α-cristobalite SiO2(101) surface with 4.9 NH2 groups per nm², etch step (*O)SiF3 + H2O(g) → *OH + SiF3(OH)(g) (H2O breaking the last Si-O back bond; once the site has reacted with 2 HF), 1.63 nm² cell by RPBE//r2SCAN+rVV10 (remark: not checked against measurements; a better way to the gas may need less; the surface is metastable, as it has a lower form) -> desorption energy of the gaseous product 0.29 eV
bare (110)-oriented W, band of the symmetric C-H stretch of CH3 bonded to Si (one mode per cell) at the reacting site after the step SiMe3(NMe2) → SiMe3* + NMe2*, 1.1 nm² cell by r2SCAN+rVV10 (remark: such values missed their lab check in r2SCAN+rVV10; the product may have lower forms) -> harmonic wavenumber 2988 cm-1, anharmonic wavenumber (Morse estimate) 2860 cm-1, harmonic wavenumber with D in place of H 2146 cm-1
adsorbate-free Cu (110) facet, surface Cu atom (bonded to 11 Cu, and to Si of the adsorbate; 1.1 Å below the adsorbate-free surface's top heavy atom) beside the adsorbed product of the step SiH4 → SiH3* + H*, coverage 0.93 per nm² by PBEsol ΔSCF on r2SCAN+rVV10 geometries (remark: its lab check passed, but had no case like this; the product may have lower forms) -> core-level Cu 2p3/2 binding energy (from the Fermi level, calibrated to one measured line) 933.05 eV, core-level Cu 2p3/2 binding-energy shift (relative to the substrate's own line) 0.24 eV
2H-MoS2:V (P63/mmc, [V] = 5.8×10²⁰ cm⁻³, 3.12% of Mo sites), bulk layered crystal, periodic array of neutral dopants, at the undoped r2SCAN+rVV10 lattice, no spin-orbit coupling by r2SCAN on r2SCAN+rVV10 geometries (remark: the same calculation in HSE06 missed its lab check) -> optical effective mass of the holes 0.866 m_e, unscreened plasma energy 0.958 eV
amorphous mixed oxide of indium, gallium and zinc in the atomic proportions 3:1:2, O atom (bonded to 2 In, 1 Ga and 1 Zn; 3.04 Å from the defect) at an O vacancy holding two H (charge 0; as two H on metals; the missing O was bonded to 4 In; nearest metals In at 2.1 Å, In at 2.2 Å, In at 2.5 Å, In at 2.5 Å and Ga at 3.6 Å) by LAK on r2SCAN geometries (remark: such values missed their lab check; a learned potential made the glass) -> quadrupole coupling C_Q of ¹⁷O 3.93 MHz
amorphous InGaZnO4 with 6.9 OH per nm², surface O atom (bonded to Ga and Zn, and to Hf of the adsorbate; 0.7 Å below the adsorbate-free surface's top heavy atom) beside the adsorbed product of the step O-Hf(NEtMe)3* + H2O → O-Hf(NEtMe)2(OH)* + HNEtMe (earlier: Hf(NEtMe)4 binds at O-H and loses NEtMe as HNEtMe), coverage 0.86 per nm² by r2SCAN ΔSCF on r2SCAN+rVV10 geometries (remark: its lab check passed, but had no case like this; one small patch, and a learned potential made the glass; the surface is metastable, as it has a lower form; the product may have lower forms) -> core-level O 1s binding energy (from the vacuum level of the adsorbate-free surface, calibrated to one measured line) 534.95 eV, core-level O 1s binding-energy shift (relative to the substrate's own line) 0.41 eV, initial-state part of the O 1s shift (relative to the substrate's own line) -0.02 eV, final-state (screening) part of the O 1s shift (relative to the substrate's own line) 0.43 eV
electrode reaction [MoOCl2(OH)3]²⁻ + H⁺ + e⁻ = [MoCl2(OH)4]²⁻ (aq) by PBE0-D3(BJ)/SMD//B3LYP-D4 with no outer waters (remark: the same calculation in ωB97M-V/SMD missed its lab check; the method's mean absolute error on like measurements is 0.38 V) -> standard reduction potential vs SHE -0.10 V
Au_6 on OH-covered monoclinic HfO2(-111) (terminal OH: 2.3 nm⁻², bridging OH: 2.3 nm⁻²) by r2SCAN+rVV10 (remark: this method missed its lab check; reactions weren't searched for, so a lower one may exist) -> energy of a form that breaks surface bonds, relative to the lowest intact form -0.65 eV
α-Al2O3 in R-3c, Cl on O's site next to Zn on Al's site, charge 0, atom: Cl with 3 Al at 2.13 to 2.23 Å, 1 Zn at 2.35 Å and 6 O at 2.69 to 2.75 Å, part of the defect by PBEsol ΔSCF on r2SCAN geometries (remark: such values missed their lab check, which had only other elements) -> core-level Cl 2p binding-energy shift (relative to Cl on O's site at charge +1) -0.79 eV
HfZrO4 in Pc, no. 7, defect pair of lanthanum at the hafnium position and the oxygen vacancy, polar orthorhombic phase, Hf and Zr in alternate (001) planes, charge +2, spin 1/2, on the O site with 2 Hf and 1 Zr at a mean 2.11 Å, about C1 symmetry, nucleus: Zr with 7 O at 2.05 to 2.23 Å, 3.16 Å from the atom with the most spin by HSE06 (remark: the defect's images may have set the spin's place) -> quadrupole coupling eQVzz/h of ⁹¹Zr 16.3 MHz, field-gradient asymmetry η 0.63, net spin on the atom (in its Voronoi cell) -0.006 electrons, net s spin on the atom (in its PAW sphere) -0.001 electrons, net d spin on the atom (in its PAW sphere) -0.004 electrons
amorphous In-Ga oxide (In:Ga = 2:1), O atom (bonded to 3 In and 1 Ga; 3.17 Å from the defect) at an O vacancy (charge 0; the missing O was bonded to 2 In and 1 Ga; nearest metals In at 1.6 Å, Ga at 1.7 Å, In at 2.6 Å, In at 3.3 Å and In at 3.6 Å) by HSE06 on r2SCAN geometries (remark: such values missed their lab check; a learned potential made the glass) -> quadrupole coupling C_Q of ¹⁷O 1.21 MHz
amorphous mixed oxide of indium, gallium and zinc in the atomic proportions 1:1:2, O atom (neighbours Ga at 1.83 Å (which has 4 O), Zn at 1.89 Å (3 O), In at 2.11 Å (5 O); 3.67 Å from the defect) at an O vacancy (charge +2; the missing O was bonded to 1 In and 2 Zn; nearest metals Zn at 2.0 Å, Zn at 2.4 Å, In at 2.7 Å, Ga at 3.1 Å and Ga at 3.5 Å) by r2SCAN with half a core hole (remark: such values missed their lab check; a learned potential made the glass) -> shift of the onset of the O K-edge absorption (relative to the same atom without the defect) -0.04 eV, shift of the centroid of the O K-edge absorption (relative to the same atom without the defect) 0.66 eV